{"formula": "elementary step HCOOH* + Cl* ⟶ HCOO* + HCl* on Cl-precovered Mo(110) at 5.3 Cl per nm²", "case": "1.12 nm² cell", "xc": "optB88-vdW//rev-vdW-DF2", "remark": "not checked against measurements; the layer rearranges into a higher form than its reference, and a lower one may exist; an adsorbed state may be short-lived", "reaction energy relative to isolated adsorbed species, without coadsorbate interactions [eV]": 0.57}
{"formula": "step in which adsorbed CH₃C(CH)OH and adsorbed O react to give adsorbed CH₃C(C)OH and adsorbed OH on Ru(0001)", "xc": "rev-vdW-DF2", "remark": "not checked against measurements", "reaction energy relative to isolated adsorbed species, without coadsorbate interactions [eV]": 0.27}